Calculated properties

HSE06 at r2SCAN's lattice predicts that a P vacancy neighboring C on the P site (V(P)–C(P)) in zinc-blende InP (charge +2, Cs symmetry) has an average C–In bond length (3 bonds of the defect C, 64-site supercell, single k-point) of 2.201 Å.